Computed values

r²SCAN predicts that the Zn_Al substitutional defect at the (112) symmetric [1-10]-tilt grain boundary in θ-CuAl2 (substituting for Al 1.1 Å from the boundary plane, one solute atom per 0.83 nm²) (remark: not checked against measurements) has an E_seg relative to a substitutional site in bulk CuAl2 (negative if bound) of -0.25 eV.
r²SCAN gives S substituting for Cu at the metastable form of the coincidence interface of Al-terminated θ-CuAl2(001) with Ta-terminated WC-type TaN(0001) (one solute atom per 1.08 nm², matched at 3:15 surface cells, rotated by 15°, TaN strained by 0.1% and -3.7%) (remark: not checked against measurements; an idealized interface, with no sites tried inside the TaN; the clean interface may be only metastable) a segregation energy at the most stable site, relative to a substitutional site in bulk CuAl2 (negative = favorable segregation) of -1.71 eV.